Simulation summary

reaction Ru(Me-amd)(CO)* → Ru(CO)* + Me-amd* on Ru(0001), Me-amd: N,N'-dimethylacetamidinate by rev-vdW-DF2 → breaking Ru-N bond distance at the TS 3.60 Å, ν_imag of the transition state (magnitude, slab frozen) 87 cm-1, Bader charge on the adsorbate in the transition state (net) -0.71 e, E_ZPE(TS) − E_ZPE(IS) -0.02 eV